compound, symmetry, case, theory, remark, result
tetragonal Ag₂ZnSiTe₄, I4̄2m, (102) face, DFT (r2SCAN), "on (102), O next to Si, H to Te", "E_a(H₂O* dissociation, r2SCAN) 0.32 eV; r2SCAN transition-state energy for H₂O dissociation -0.53 eV; r2SCAN dissociative adsorption energy of H₂O (adjacent fragments) -1.19 eV"
tetragonal Y₅AsTe₄, I4/mmm, (001) face, DFT (r2SCAN), "on the second side of (001), next to Y", "E_a(H₂O* dissociation, r2SCAN) 1.57 eV; H₂O dissociation barrier starting from the gas-phase molecule at the r2SCAN level 0.94 eV; r2SCAN dissociative adsorption energy of H₂O (adjacent fragments) -1.18 eV; r2SCAN transition-state energy for H₂O dissociation 0.936 eV"
orthorhombic TiW₃, Immm, (001) face, DFT (r2SCAN), "on the TiW side of (001), O nearest to Ti and W, H to Ti", "E_a(H₂O* dissociation, r2SCAN) 0.05 eV; r2SCAN transition-state energy for H₂O dissociation -0.56 eV"
hexagonal Hf₆FePb₂, P6̄2m, (0001) face, DFT (r2SCAN), "on (0001), O next to Hf, H to Fe and Hf", "E_a(H₂O* dissociation, r2SCAN) 0.08 eV; r2SCAN transition-state energy for H₂O dissociation -1.044 eV; r2SCAN dissociative adsorption energy of H₂O (adjacent fragments) -3.04 eV"